DFT results

[r2SCAN] wurtzite gallium nitride, pair made of Li substituting for Ga and Al substituting for Ga, charge -2, atom: Al with 4 N at 1.82 to 1.91 Å, part of the defect: Bader charge of Al (ground state) = 2.41 e
[r2SCAN on r2SCAN+rVV10 geometries] pristine β-Ga2O3(010), Al atom (in C4H10AlO; bonded to C and O, and to 3 O of the surface) of reacted AlMe2(OiPr) (split into C4H10AlO (on Ga and O) and CH3 (on Ga)), coverage 0.73 per nm² (remark: the surface is metastable, as it has a lower form; other products may be lower): Bader charge of Al (ground state) = 2.42 e, Bader charge of Al (with the core hole, counting its charge) = 2.72 e, adsorbate's gain of Bader electrons with the core hole (which overstates the charge transfer) = 0.31
[r2SCAN] tantalum nitride (P-62m), migration of the Al interstitial: Bader charge of Al (at the transition state) = 1.88 e, magnetic moment of Al (at the transition state) = 0.01 μB, relaxation volume (at the transition state) = 14.2 Å³, shortest Al-N distance (at the transition state) = 1.94 Å, shortest Al-Ta distance (at the transition state) = 2.26 Å
[r2SCAN on r2SCAN+rVV10 geometries] amorphous InGaZnO4 bearing 6.9 OH groups per square nanometer, Al atom (in AlCl; bonded to Cl, and to 3 O of the surface) of the adsorbed product of the step O-H* + O-AlCl2* → (O)2AlCl* + HCl (earlier: AlCl3 monomer binds at O-H and loses Cl as HCl), coverage 0.86 per nm² (remark: one small patch, and a learned potential made the glass; the surface is metastable, as it has a lower form; the product may have lower forms): Bader charge of Al (ground state) = 2.45 e, Bader charge of Al (with the core hole, counting its charge) = 2.83 e, adsorbate's gain of Bader electrons with the core hole (which overstates the charge transfer) = 0.44
[r2SCAN on r2SCAN+rVV10 geometries] bare (111) face of Cu2O, Al atom (in CH3AlCl; bonded to C and Cl, and to 2 O of the surface) of reacted AlMe2Cl (split into CH3AlCl (on Cu and O) and CH3O (with O from the slab, with no bond to the surface)), coverage 0.81 per nm² (remark: another termination may be more stable; the surface is metastable, as it has a lower form; other products may be lower): Bader charge of Al (ground state) = 2.38 e, Bader charge of Al (with the core hole, counting its charge) = 2.60 e, adsorbate's gain of Bader electrons with the core hole (which overstates the charge transfer) = 0.31
[r2SCAN on r2SCAN+rVV10 geometries] bare amorphous Al2O3, surface Al atom (bonded to 3 O, and to C and Zn of the adsorbate; level with the adsorbate-free surface's top heavy atom) beside intact adsorbed ZnEt2, coverage 0.90 per nm² (remark: one small patch, and a learned potential made the glass; at best metastable, as a reacted form is lower; a bond of the surface opens): Bader charge of Al (ground state) = 2.45 e, Bader charge of Al (with the core hole, counting its charge) = 2.81 e
[r2SCAN] FeAl (Pm-3m): Bader charge of Al (on the site beside 8 Fe and 6 Al) = 1.94 e, Bader charge of Fe (on the site beside 8 Al and 6 Fe) = -1.94 e
[r2SCAN] 4H-silicon carbide (P63mc), pair made of Cl substituting for C and Al substituting for Si, 4H polytype, charge +2, on the Si site with 4 C at 1.88 to 1.89 Å and the C site with 4 Si at 1.89 Å, atom: Al with 3 C at 1.91 Å and 1 Cl at 2.38 Å, part of the defect: Bader charge of Al (ground state) = 2.31 e